At the DFT (PBEsol) level, wolframite-type GaTaO4 [P2/c] shows an elastic Debye temperature of 499.7 K.
At the HSE06 hybrid DFT level, a (100) slab of Fe2Pd8Ag (roughly 13 angstroms thick, using the ordered phase's crystallographic axes, outermost iron atoms replaced by ruthenium) shows a magnetic moment of 0.84 μB per atom.
At the DFT (PBEsol) level, the Ir(Te) defect in alpha-TeO2 [P41212] (1 in every 8 substituted) shows a net spin moment of the cell of 1 μB and a largest spin moment on one atom of 0.466 μB.
At the HSE06 hybrid DFT level, the Br(Te) defect (next to 1 V and 2 Zr) in a sheet of ZrVTe4 (1 in every 24 substituted) shows a largest spin moment on one atom of 2.011 μB.
At the HSE06 hybrid DFT level, the (110) surface plane of monoclinic Pb6S5Te [P2/m] (film thickness 3.7 Å) shows a computed band gap of 1.20 eV.
At the DFT-LDA level, the P(Se) defect (5-fold site) in triclinic RbSnSe2S [P-1] (1 in every 12 substituted) (remark: doubtful: it includes the strain energy of another functional's geometry) shows a substitution energy of 1.11 eV.
According to r2SCAN+SOC, Pd3ZnIn2 [P4/mmm] (remark: doubtful: it includes the strain energy of another functional's geometry) has a formation energy of -0.55 eV per atom.
At the PBEsol+DMFT level, the Ta(Ti) defect in tetragonal TiRh3In2 [P4/mmm] (1 in every 4 substituted) shows a largest lasting moment of a d shell in the paramagnet of 0.106 μB and a largest instantaneous moment of a d shell of 1.521 μB.
According to vdW-DF2, the neutral Sc(Y) defect in orthorhombic YSc2Cu [Cmcm] (32-atom supercell) has a density of states within about 0.4 eV of the Fermi level of 1.237 states/eV per atom.
At the rMS-RPBEl level, the (11-20) surface plane of trigonal InAlBP3 [P3m1] (film thickness 5.6 Å) (remark: doubtful: it includes the strain energy of another functional's geometry) shows a surface energy of 0.27 J/m².
According to r2SCAN meta-GGA, monoclinic CaFeO2Br [C2/m] has a largest spin moment on one atom of 4.092 μB.
According to r2SCAN meta-GGA, the (11-20) surface of CsAcS2 [R-3m] (6.6 Å film) has an electron affinity of 1.68 eV.
At the mBEEF level, the N(P) defect (next to 1 Al and 3 Ga) in orthorhombic ordered Ga0.75Al0.25P [I212121] (1 in every 16 substituted) shows a computed widest gap near the Fermi level of 1.373 eV and a computed gap between filled and empty levels of 1.373 eV.
At the HSE06 hybrid DFT level, orthorhombic Mo2RhNi [Pmmm] shows a computed band gap of 0.00 eV.
At the DFT-LDA level, the Cd(Sb) defect (site 3 of 3) in hexagonal Sb2Te (1 in every 24 substituted) shows a density of states within about 0.4 eV of the Fermi level of 0.271 states/eV per atom.
At the PBEsol+D3(BJ) level, the (100) surface plane of tetragonal MgGa2Al2 [I4/mmm] (film thickness 10.3 Å) (remark: doubtful: it includes the strain energy of another functional's geometry) shows a surface energy of 1.23 J/m².
At the DFT (PBEsol) level, the neutral Pd(Si) defect in tetragonal BaPdGeSi2 [I4mm] (vs. pure elements, 45 atoms/cell) shows a formation energy of 0.20 eV.
At the HSE06 hybrid DFT level, the Cd(Pd) defect in orthorhombic ScZr2PdCu2Al3 [Amm2] (1 in every 4 substituted) (remark: doubtful: it includes the strain energy of another functional's geometry) shows a substitution energy of 2.58 eV.
At the HSE06 hybrid DFT level, the N(S) defect (site 2 of 3) in enargite-type Cu3SbS4 (1 in every 16 substituted) shows a density of states within about 0.4 eV of the Fermi level of 0.247 states/eV per atom.
At the r2SCAN meta-GGA level, the (110) surface plane of tetragonal AgIn2Sn2 [I4mm] (film thickness 11.5 Å) (remark: doubtful: the cells may differ in a second way, such as a distortion that only some of them made, so their differences needn't come from the stated change) shows a surface energy of 0.36 J/m².
At the PET-OMAD-S+D3(BJ) (machine-learned potential) level, the Se(Sb) defect (site 3 of 4) in trigonal InAl5As2Sb4 [P3m1] (1 in every 12 substituted) shows a substitution energy of -0.88 eV.
At the rVV10 level, a 2D sheet of monoclinic V2CdBr6 [C2/m] (thickness of 2 layers) (remark: not the ground state) shows an ionization energy of 4.87 eV.
According to PET-OMat-S (machine-learned potential), the neutral Al(Mg) defect (14-fold site) in tetragonal Mg3Sc4Al [P4/mmm] (vs. pure elements, 32 atoms/cell) has a formation energy of -0.91 eV.
At the HSE06 hybrid DFT level, the Si(N) defect (site 1 of 4) in monoclinic ordered In0.25Al0.75N [P21] (1 in every 16 substituted) shows a computed widest gap near the Fermi level of 1.099 eV, a computed gap between filled and empty levels of 1.073 eV, a net spin moment of the cell of 1 μB and a largest spin moment on one atom of 0.282 μB.
According to PBEsol+SOC, a (101) slab of NbPd (t_film ≈ 9 Å, surface ∥ parent {111}_cubic) has a density of states within about 0.2 eV of the Fermi level of 0.995 states/eV per atom.
According to HSE06 hybrid DFT, the Ga(Zn) defect in orthorhombic Ag2ZnI4 [Pmn21] (1 in every 4 substituted) has a lattice constant a of 9.290 Å, a lattice constant b of 7.782 Å, a lattice constant c of 7.443 Å, a mean distance from the doped site to its 4 nearest neighbours of 2.819 Å and a change in volume per atom of 1.118 %.
According to MS0, a (110) film of ScPtAgIn (about 12 Å thick, with Li for the outermost Ag) has a work function of 3.19 eV.
At the DFT (PBEsol) level, the (11-20) surface plane of hexagonal K2AgAuTe2 [P-6m2] (film thickness 9.4 Å) shows a computed band gap of 1.72 eV.
At the MACE-MPA-0 (machine-learned potential) level, the (101) surface plane of tetragonal Sc2HfP2 [P4/mbm] (film thickness 12.7 Å) shows a surface energy of 1.81 J/m².
According to SCAN+rVV10, the (110) surface of TiPd [P4/mmm] (21.7 Å film) (remark: doubtful: it includes the strain energy of another functional's geometry) has a surface energy of 2.25 J/m².
At the MS0 level, the neutral v(Sr) defect (20-fold site) in monoclinic Sr3Ag2Ga7 [C2/m] (vs. pure elements, 36 atoms/cell) (remark: doubtful: it includes the strain energy of another functional's geometry) shows a formation energy of 2.29 eV.
At the DFT (PBEsol) level, Nb substituting for Ca in CaF2 [Fm-3m] (7.69% Nb) (remark: doubtful: a missing or small moment may come from starting with too little spin, or none) shows a net spin moment of the cell of 1 μB and a largest spin moment on one atom of 0.651 μB.